Simulation summary

compound  case  theory  remark  result
a free-standing (111) film of 5 cation layers cut from polar orthorhombic (Pca21) HfO2  polar axis c, in-plane lattice relaxed, with areas as cut, with 1 × (OH⁻ added on the positive face and H⁺ added on the negative face) per 45 Å² cell  r²SCAN+rVV10  not checked against measurements; sensitive to the arrangement of H  vacuum level of the positively polarized surface relative to the negatively polarized surface 0.04 eV; change in ionization potential relative to the bare film (from the bulk VBM, averaged over both surfaces) -0.77 eV
vacuum-separated ZrO₂ (001) slab containing 6 cation planes and constructed from the non-centrosymmetric orthorhombic structure (space group Pca2_1)  polar axis ∥ c, HF coverage of 2 per 27 Å² cell on each face, face signs from as-cut P  r²SCAN on r²SCAN+rVV10 geometries  not checked against measurements; the film left that phase as it relaxed, and what it became depends on the search; sensitive to the arrangement of H  vacuum level of the positively polarized surface relative to the negatively polarized surface -0.01 eV
vacuum-separated Hf₀.₅Zr₀.₅O₂ (011) slab containing 6 cation planes and constructed from the non-centrosymmetric orthorhombic structure (space group Pca2_1)  polar axis along c, alternating Hf and Zr planes, clean surfaces  LDA on r²SCAN+rVV10 geometries  not checked against measurements; it may have no barrier to the lower form; only metastable  vacuum level of the positively polarized surface relative to the negatively polarized surface -0.62 eV